amorphous In-Ga-Zn-O (In:Ga:Zn = 3:1:1), O atom (bonded to 2 In, 1 Ga and 1 Zn; 4.00 Å from the defect) at interstitial H (charge +1; as a hydroxyl; nearest metals In at 2.5 Å, Zn at 2.6 Å, In at 2.8 Å, In at 2.8 Å and Zn at 2.8 Å)
functional: r2SCAN meta-GGA
remark: such values missed their lab check; a learned potential made the glass; includes a lasting rearrangement of the glass
¹⁷O quadrupole coupling constant (C_Q): 2.37 MHz
asymmetry ηQ of the quadrupole coupling tensor: 0.49

amorphous In-Ga-Zn-O (In:Ga:Zn = 2:1:2), O atom (bonded to 3 In and 1 Zn; 2.74 Å from the defect) at an O vacancy (charge 0; the missing O was bonded to 2 In and 2 Zn; nearest metals Zn at 1.6 Å, Zn at 1.7 Å, In at 1.9 Å, In at 2.6 Å and Ga at 3.4 Å)
functional: r2SCAN meta-GGA
remark: such values missed their lab check; a learned potential made the glass
¹⁷O quadrupole coupling constant (C_Q): -1.79 MHz
asymmetry ηQ of the quadrupole coupling tensor: 0.35